Computed values

formula	space group	case	functional	result
MgNi3Ir4O12	Im-3	-	PBE+U	formation enthalpy -1.19 eV per atom
Na2ZnNbO4	P-6m2, #187	-	DFT (PBE)	ρ 3.884 g/cm³; mean NN distance 2.034 angstrom; unit cell dimension a 3.547 angstrom; cell parameter along the c axis 10.52 angstrom; avg. NN distance at the Nb site (2 neighbors) 1.896 angstrom
HfRu2NiSi4	Pm, #6	-	DFT (r2SCAN)	unit cell dimension a 6.033 angstrom; cell parameter along the b axis 3.074 angstrom; cell parameter along the c axis 6.188 angstrom; ρ 7.987 g/cm³; mean NN distance 2.357 angstrom; β angle of the conventional unit cell 91.75 deg
ZrCu2Al	Fm-3m, #225	on the lattice of ZrCu2Cd	SCAN	density of states N(E) averaged over approximately EF ± 0.2 eV 0.307 states/eV per atom; ⟨vF⟩ 7.491 10⁵ m/s